Calculated properties

We ran r²SCAN on Li11Sr (I41/amd) and found that its computed E$_{gap}$ is 0.00 eV.
We ran r²SCAN on tetragonal Ge2 Nb3 (P4/mbm, tetragonal) and found that its enthalpy of formation is -0.50 eV atom⁻¹.
When monoclinic Cl12 Li2 Pb5 (C2/m, monoclinic) is calculated with r²SCAN+rVV10, the bulk modulus is 35 GPa.
When ZnGa2GeN4 (Pmn21) is calculated with r²SCAN+rVV10, the ρ$_{calc}$ is 6.11 g cm⁻³, the E$_{hull}$ (compound itself excluded from the hull) is -1 meV/atom and the cohesive energy (E$_{coh}$) is 4.40 eV atom⁻¹.